Calculated properties

Calculations on the band of the antisymmetric Mo-Cl stretch of Cl bonded to Mo (one mode per cell) at the reacting site after the step O-H* + (O)2MoCl3* → (O)3MoCl2* + HCl (earlier: MoCl5 binds at O-H and loses Cl as HCl, then the grafted group loses Cl as HCl to another O-H) on OH-terminated amorphous SiO₂ (4.1 OH nm⁻²) (A_cell = 1.5 nm²) with r²SCAN+rVV10 (remark: such values missed their lab check in r2SCAN+rVV10; one small patch, and a learned potential made the glass; the product may have lower forms; less sure, as it couples to atoms that were held) yield a wave number (harmonic) of 405 cm^-1 and a harmonic wavenumber after deuteration (H → D) of 406 cm^-1.
Calculations on a Si atom (bonded to 3 O at 1.63 to 1.64 Å and 1 Si at 2.33 Å; 1.3 Å from the defect's centre; 5.2 Å into the amorphous SiO2 from the interface) at an O vacancy (charge 0; 5.8 Å into the amorphous SiO2 from the interface) in a stack of o-Hf₀.₅Zr₀.₅O₂(100)/a-SiO₂ heterostructure with r²SCAN ΔSCF on HSE06 geometries (remark: atoms' shifts narrowly missed their lab check; one small model of the interface; the alloy is an ordered stand-in; the frozen core made Si's shifts 12% too large in test molecules) yield a core-level shift (CLS) of Si 2p from its mean binding energy inside the pristine (defect-free) amorphous SiO₂ of -0.85 eV.
Calculations on polar orthorhombic ZrO₂ (space group Pca2_1) with 6.25% of the cations replaced by Sr and 12.5% by Nb (zero pressure, one Zr₂₆Nb₄Sr₂O₆₄ SQS) with HSE (remark: not checked against measurements) yield a calculated energy gap (counting any defect levels) of 4.73 eV.
Calculations on Mn_Al in rhombohedral perovskite lanthanum aluminate (lowest-energy configuration for each charge state) with HSE (remark: rough, as the host's stress is far from linear; not checked against measurements) yield a rate of change with pressure of ET − EV for the (+1/0) level of 33 meV/GPa and a pressure derivative of the (+1/0) level depth below the conduction-band minimum of -42 meV/GPa.
Calculations on gaseous AlMe3(C2H4) (name: (ethylene)trimethylaluminium) with binary-encounter-Bethe (BEB) theory on G0W0 levels//ωB97X-D3(BJ) (remark: not checked against measurements) yield an energy of the electron-impact ionisation cross-section maximum of 68 eV.
With rev-vdW-DF2//r²SCAN+rVV10, we obtain for the reaction HF(g) → HF(surface, split or whole) on diamond(111), with one H on each top C atom, after adsorbing 2.3 HF per nm² (A = 0.88 nm² per surface cell) (remark: r2SCAN+rVV10 missed its lab check on metals; a rebuilt layer, which a real surface needn't reach) a mean energy change of the reaction on going from zero to this coverage of 1.15 eV and a mean reaction energy between 1.1 nm⁻² and this coverage of -0.37 eV.
Calculations on Re_Pb in macedonite (lead titanate) with r²SCAN with HSE06 band edges (remark: spin-orbit coupling matters here, and is left out; less sure for a partly filled d or f shell; the host's gap is unsure) yield a charge-state transition level (4+/3+) referenced to the VBM of 1.42 eV, a charge-state transition level (4+/3+) under the CBM of 1.64 eV, a charge-state transition level (3+/2+) referenced to the VBM of 1.74 eV, a charge-state transition level (3+/2+) under the CBM of 1.32 eV, a charge-state transition level (-/3-) referenced to the VBM of 2.51 eV and a charge-state transition level (-/3-) under the CBM of 0.54 eV.
With PBEsol on r²SCAN geometries, we obtain for Be substituted at the Ti position in non-crystalline Ti₃₅Al₁₅N₅₀ (site-averaged) (remark: not checked against measurements; a learned potential made the glass) a substitution energy with bulk Be and bulk Ti as reference states of 1.63 eV.
With LAK on r²SCAN geometries, we obtain for an O atom (neighbours Ga at 1.86 Å (which has 4 O), In at 2.18 Å (5 O), In at 2.41 Å (5 O), In at 2.42 Å (6 O); 2.45 Å from the defect) at interstitial H (charge -1; as H on metal; nearest metals In at 1.9 Å, In at 2.1 Å, Ga at 2.3 Å, Ga at 2.6 Å and In at 2.8 Å) in a-In–Ga–Zn–O with cation ratio In:Ga:Zn = 10:1:1 (remark: such values missed their lab check; a learned potential made the glass; usually not the lowest form at this charge) a C_Q(¹⁷O) of 3.53 MHz and an electric-field-gradient (EFG) asymmetry η of 0.63.
Calculations on the Sn_Ga-Fᵢ complex in gallium nitride (charge +1, spin 1/2, about C1 symmetry, nucleus: N with 3 Ga at 1.89 to 1.95 Å and 1 F at 2.16 Å, with the most spin) with r²SCAN on HSE06 geometries (remark: in a test radical the isotropic part was over 25% off the all-electron value) yield a ¹⁴N Fermi contact hyperfine constant of 58.2 MHz and a ¹⁴N dipolar HFCC A_dip (A∥ = A_iso + 2A_dip) of 38.8 MHz.
Calculations on perovskite SrTiO₃:Ba (4 Ba_Sr per 8 f.u.) (one quasi-random cell, (110) film at -2% biaxial strain, space group Ama2, pseudocubic axes a ≤ b) with GGA-PBEsol (remark: the same calculation in PBEsol on the r2SCAN+rVV10 structure missed its lab check; for one orientation of the dopants) yield an optical dielectric constant along the a axis of 6.07, an ε∞ (E ∥ b) of 6.07 and a high-frequency dielectric constant along c of 6.38.
With PBEsol ΔSCF on r²SCAN+rVV10 geometries, we obtain for a surface Hf atom (bonded to 6 O, and to O of the adsorbate; 1.8 Å below the adsorbate-free surface's top heavy atom) beside intact adsorbed COS on hydroxylated (-111) face of monoclinic-phase HfO₂ bearing 2.3 terminal and 2.3 bridging OH groups per square nanometer (surface coverage 0.76 nm⁻²) (remark: its lab check passed, but had no case like this; its calibration, in a metal, may not carry over; at best metastable, as a reacted form is lower; less sure for a transition metal in a compound) a Hf 4f7/2 BE (vs. E_vac of the adsorbate-free surface, one-point calibration to experiment) of 21.22 eV.
Calculations on a single Na adatom on one-layer MoSe₂ with HSE06//r²SCAN+rVV10 (remark: the same calculation in r2SCAN+rVV10 missed its lab check on barriers) yield an activation energy for adatom hopping along the easiest direction of 0.118 eV.
With r²SCAN+rVV10, we obtain for the etch step (*Sb)2GaF → the surface without it + GaF(g) (GaF leaving; once the site has reacted with 1 HF) on bare GaSb(110) surface (A = 1.58 nm² per surface cell) (remark: not checked against measurements; it's only for a move to another site) a surface reaction energy before product desorption of 0.63 eV.
With DD-r²SCAN, we obtain for the Y_Zr-Hᵢ complex in HZO (Pc) (M_tot = 0 μ_B at q = 0, M_tot = 1 μ_B at q = -1) (remark: one charge is never the lowest (negative U); from an extrapolated curve; such values missed their lab check) a relaxation energy in charge state -1, from the equilibrium geometry of charge state 0 of 1.00 eV and a Huang–Rhys factor on the q = -1 potential energy surface, starting from the q = 0 structure of 19.
With r²SCAN with semicore states, we obtain for an O atom (bonded to 4 In at 2.10 to 2.27 Å) in amorphous In-Zn-O with In:Zn = 2:1 (melt-quench model no. 6, without defects) (remark: such values missed their lab check; a learned potential made the glass) a C_Q(¹⁷O) of -1.91 MHz.
With RPBE//rev-vdW-DF2, we obtain for OH adsorbed on Ir(211) precovered with 1.6 hfac per nm² (1.82 nm² cell, hfac: hexafluoroacetylacetonate) (remark: the same calculation in rev-vdW-DF2 missed its lab check on clean surfaces; the clean surface's cell may differ in width) an adsorption energy relative to that on the clean surface (positive = destabilized) of 0.06 eV.
With rev-vdW-DF2, we obtain for Ni(CH₂CHCH₂)(CH₂CCH₂) at Ni-terminated Ni₂Si(100) (δ phase, b < a < c axis convention) precovered by 8.6 SiCl per nm² (lateral cell area: 1.05 nm²) (remark: the surface itself rearranges; the layer rearranges into a lower form than its reference; an adsorbed state may be short-lived) a r_max(Ni–C), adsorbate-internal bonds of 2.18 Å and a largest C-C bond length inside the adsorbate of 1.43 Å.
With ωB97M-V/SMD//B3LYP-D4 with 12 explicit outer waters and a learned potential's vibrations, we obtain for the aqueous conversion of [Ce(C7H4O3)(H2O)6]⁺ (square antiprismatic, doublet, ligand bound by 1 carboxyl O and 1 phenolic O) to [Ce(C7H4O3)(H2O)7]⁺ (tricapped trigonal prismatic, doublet, ligand bound by 1 carboxyl O and 1 phenolic O) (balanced by liquid water; ligand, in any protonation state: salicylate) (remark: not checked against measurements; unsure by about 10 kJ/mol) a standard Gibbs free energy change at 25 °C of 21.0 kJ/mol.
With r²SCAN, we obtain for the Ti_Al-Hᵢ complex in aluminum nitride (total magnetization (μB): 0 for q = +2, 1 for q = +1, metastable minimum for q = +1) (remark: one charge is never the lowest (negative U); the pair isn't bound at some charges; from an extrapolated curve; such barriers missed their lab check, and real ones can be far lower) a classical electron capture barrier at charge +2 from the configuration coordinate diagram of 0.72 eV.
With DD-PBE0 on HSE06 geometries, we obtain for the Sn_In-Zn_In complex in bixbyite indium oxide (Ia-3) (charge +1, spin 1/2, on the In site with 6 O at a mean 2.19 Å and the In site with 6 O at a mean 2.19 Å, about C1 symmetry, nucleus: Zn with 4 O at 2.01 to 2.15 Å, part of the defect, 2.63 Å from the atom with the most spin) (remark: a lower, rearranged state exists; the isotropic part lacks core polarization) an isotropic part of the zinc-67 hyperfine coupling of -18.7 MHz and a ⁶⁷Zn dipolar hyperfine coupling T (A∥ = a_iso + 2T) of 1.29 MHz.
Calculations on the C_Al-C_Al complex in corundum (alumina) (charge +3, spin 1/2, about C1 symmetry, nucleus: Al with 6 O at 1.81 to 2.19 Å, 1.9 Å from the atom with the most spin) with HSE (remark: the isotropic part lacks core polarization) yield an a_iso(²⁷Al) of -17.9 MHz and a ²⁷Al anisotropic hyperfine constant b (A∥ = a + 2b) of 1.12 MHz.
With r²SCAN+rVV10 on r²SCAN geometries, we obtain for one impact of a neutral 15 eV Ar atom on F-Si(100)(2×1) with one Si-F bond on each dimer atom (normal incidence (polar angle 0°), aim point 0.1 Å from the centre of the widest inter-atomic gap at the top, impact parameters 1.89 Å to Si 1.2 Å below the top and 0.15 Å to Si 2.5 Å below the top, slab temperature 0 K) (remark: not checked against measurements; one trajectory, not a mean) a net impact-induced energy change after slab relaxation, counting departed species at rest and taking the unimpacted slab plus free projectile as zero of 5.66 eV.
With r²SCAN, we obtain for Gd-doped polar orthorhombic HfO₂ (Pca2₁) with Gd on 6.25% of cation sites and charge-compensating vacancies on 1.56% of O sites ((001) layer under equibiaxial strain of -3%, one Hf₃₀Gd₂O₆₃ special quasi-random cell, domain-wall-free switching with interchange of spacer and polar sublayers) (remark: the same calculation in r2SCAN+rVV10 missed its lab check; real films switch at far lower fields) an Ec,int from the path's maximum slope, forward direction of 15.8 MV/cm and an ideal coercive field from the steepest point of the switching energy profile, backward of 10.4 MV/cm.
Calculations on the reaction Hf-O + HCl → Hf-Cl + H-O of one molecule with one Hf-O bond in amorphous Hf2Si2O5N2 (at one 2.02 Å bond picked for a low transition state, with the attacked Hf bonded to 3 O and 2 N, and the leaving O to 1 Si and 1 Hf at an angle of 104° to the bond, with the molecule beside it, before it reacts) with r²SCAN+rVV10 (remark: a learned potential made the glass) yield a Hf···O separation of the attacked centre and the leaving atom of 2.03 Å, an interatomic distance from the attacked Hf center to the Cl of the reacting molecule of 3.15 Å, a separation between the incoming molecule's Cl and the transferred H of 1.30 Å and an O···H distance (leaving atom to transferred atom) of 2.66 Å.
With r²SCAN+rVV10 on rev-vdW-DF2 geometries, we obtain for an ordered monolayer of the thiol C11H25NS (R-SH → RS* + H*, R = 11-aminoundecyl, H* on a surface anion) on uncovered (110) surface of SnO₂ with the rutile structure (surface density 2.33 molecules per nm², 1 in each cell) (remark: this kind of calculation missed its lab check; sensitive to the slab's thickness; such changes were mostly too negative) a surface-dipole contribution to the work function change on coating (vacuum-level step, no band bending) of -1.83 eV.
Calculations on wurtzite AlN with Si on 4.17% of the cation sites and C on 4.17% of the anion sites (stress-free, one quasi-random Al46Si2C2N46 cell, lowest unconstrained path found for polarization reversal in 48 formula units) with HSE06 on r²SCAN+rVV10 geometries yield a calculated energy gap (at the transition state) of 4.72 eV.
Calculations on Rh_Zn in zinc oxide (charge +1, spin 1, about C3v symmetry, nucleus: O with 3 Zn at 1.97 to 2.01 Å and 1 Rh at 2.04 Å, 2.04 Å from the atom with the most spin, mean of 3 alike) with HSE yield a Np↑ − Np↓ in the atom's PAW sphere of 0.133 electrons.
With LAK on r²SCAN geometries, we obtain for an O atom (bonded to 1 In, 1 Ga and 2 Zn; 2.84 Å from the defect) at an O vacancy holding one H (charge +1; as H on metal; the missing O was bonded to 2 In, 1 Ga and 1 Zn; nearest metals Ga at 1.7 Å, In at 2.2 Å, In at 2.5 Å, Zn at 2.5 Å and Ga at 3.2 Å) in a-In–Ga–Zn–O with cation ratio In:Ga:Zn = 2:1:3 (remark: such values missed their lab check; a learned potential made the glass; the sign means little, as η is near 1) a C_Q(¹⁷O) of -1.92 MHz.
Calculations on the reaction SiCl4* → SiCl3* + Cl* on Si-terminated tetragonal WSi2(112) precovered with 8.0 Cl per nm² (1.24 nm² cell) with harmonic transition-state theory on RPBE//rev-vdW-DF2 (remark: the surface itself rearranges; the layer has a lower arrangement that the search missed; the barrier may be too high, as the path starts above the reactants' lowest state; the layer rearranges into a higher form than its reference, and a lower one may exist; may include a further rebuilding of the surface; may be too fast, as any rise to the separated fragments isn't counted; the reactant is unbound in this method, so this means little) yield a 200 °C forward rate constant, log10(k/s⁻¹) of -36.5, a 300 °C forward rate constant, log10(k/s⁻¹) of -28.1 and a 400 °C forward rate constant, log10(k/s⁻¹) of -22.2.
Calculations on the reaction Rh(hfac)(a) → Rh(CF₃C(O)CC(CF₃)O)(a) + H(a) on Rh(100) (hfac: hexafluoroacetylacetonate) with harmonic transition-state theory on RPBE//rev-vdW-DF2 (remark: a bond is so stretched that an adsorbate may be little more than its pieces; the barrier may be far too high, as the path may not begin at the reactant's lowest pose) yield a 200 °C forward rate constant, log10(k/s⁻¹) of 6.6, a 300 °C forward rate constant, log10(k/s⁻¹) of 7.7 and a 400 °C forward rate constant, log10(k/s⁻¹) of 8.5.
Calculations on the Pd(111)/Al₀.₆₇Sc₀.₃₃N(0001)/Pt(111) capacitor, listed top to bottom, with wurtzite Al₀.₆₇Sc₀.₃₃N, short-circuited (8 cation planes thick, ordered alloy with zigzag chains of the rarer cation, fcc Pt and fcc Pd strained to fit the film, abrupt single-domain model, at the top electrode) with TASK on r²SCAN+rVV10 geometries (remark: the same calculation in r2SCAN+rVV10 missed its lab check; includes any change in the interface's bonding) yield a Φn(P away from electrode) − Φn(P toward electrode) of 0.30 eV.